First-principles data

- bare Si(100), with buckled dimers (p(2×2)), removal of one surface atom as Si(g), 1.18 nm² cell: HSE06//r2SCAN+rVV10 (remark: not checked against measurements; an upper bound) E_rem, lowest value among the sites found, any ligands sourced from the surface 6.20 eV
- gas-phase OH⁺ formation via e⁻ + AsH2(OH) → AsH2 + OH⁺ + 2e⁻: r2SCAN-D4//ωB97X-D3(BJ) (remark: not checked against measurements) 0 K thermochemical threshold energy 16.12 eV
- Al3Ti (I4/mmm), randomly placed Ti atoms on Al sites, D022 structure, 12.0 per 100 lattice sites, or 16% of the Al sites: PBEsol typical Ti–Ti nearest-neighbor distance 2.80 Å, typical distance d(Ti–Al) to the closest Al atom 2.72 Å, typical Al–Al nearest-neighbor distance 2.74 Å
- β-Si3N4 (P63/m), interstitial Si, net spin 1 μB at charge -1 and 0 μB at charge -2: DD-r2SCAN mass-weighted lattice relaxation ΔQ between the -1 and -2 charge states 4.22 amu^½ Å, maximum atomic displacement between charge states -1 and -2 0.40 Å
- AlSc (Pm-3m), oxygen trapped by the scandium vacancy, O coordinated by 2 Al and 3 Sc: r2SCAN+rVV10 on rescaled r2SCAN geometries (remark: not checked against measurements; a site further from the vacancy may bind it more) binding energy of interstitial oxygen to the vacancy excluding ZPE (positive for attraction) -0.04 eV, zero-point-corrected vacancy binding energy E_bind of interstitial O (ZPE from r2SCAN, positive when binding is favorable) -0.04 eV
- the gas-phase reaction HfCl4 + Si(NH2)(OSiH3)3 → Hf(NHSi(OSiH3)3)Cl3 + HCl, second reactant: a molecular model of an amino group on oxide; surface modeled: silicon oxynitride: ωB97X-D3(BJ) (remark: the pair has a much lower bound form, so the molecule may stay on the site instead; the new group bends back onto the metal, which a surface may not allow) ΔSr(T = 298 K, P = 1 bar) -54.0 J/(mol K), ΣZPE(products) − ΣZPE(reactants) -9.1 kJ/mol
- reactant complex of the gas-phase protolysis Rh(cod)Cp + HCl → Rh(cod)Cl + CpH, singlet; cod: 1,5-cyclooctadiene: PBE0-D3(BJ)//ωB97X-D3(BJ) (remark: not checked against measurements) enthalpy at 298 K with respect to the infinitely separated reactants -29.6 kJ/mol
- P substituting for Sc at the Al3Sc(111)/Ti-terminated TiN(111) coincidence interface, lowest-energy site, one solute atom per 0.87 nm², 1:4 surface unit cell match, twist angle 0°, TiN strain -3.4% and -3.4%: r2SCAN (remark: an idealized interface, with no sites tried inside the TiN) nearest Ti neighbour distance from the P solute 2.50 Å, nearest Al neighbour distance from the P solute 2.88 Å, P solute charge from Bader analysis -1.67 e, atomic volume of the P solute (Voronoi) 16.0 Å^3